Computed values

PBEsol on HSE06 geometries run on monoclinic zirconium dioxide (P21/c), Ti-N pair (Ti_Zr–N_O), charge 0, spin 1/2, on the O site with 3 Zr at a mean 2.09 Å, about C1 symmetry, nucleus: Zr with 6 O at 2.05 to 2.25 Å and 1 N at 2.18 Å, 2.18 Å from the atom with the most spin (remark: hardly checked against measurements for such a metal; this charge is never the stable one; the isotropic part is numerically unsure by about 3 MHz; the isotropic part lacks core polarization) finished: ⁹¹Zr Fermi contact term A_iso = 9.13 MHz